[r2SCAN+rVV10] Bi2Te3-type In2Te3 (R-3m), (10-14) surface, ending in In over Te: workfunction = 5.12 eV
[r2SCAN with HSE06 band edges] O2 S1 Se1 Sr2 Zn2 (P3m1), substitutional nitrogen on the selenium site (remark: further charges may be stable): luminescence band width at room temperature for capture of an electron by the defect with charge 0 = 0.57 eV
[r2SCAN+rVV10 with HSE06 band edges] La2 S3 (Pnma), substitutional fluorine on the sulfur site, Wyckoff position 4c at (0.01, 0.25, 0.39): E(0/+) - E_VBM = 1.71 eV, E_CBM - E(0/+) = 0.02 eV
[r2SCAN+rVV10] Cd2 Se3 Te1 Zn2 (C2), (101) facet, ZnSe termination above Cd₂TeSe: direction-averaged surface stress (tensile positive) = 0.3 N/m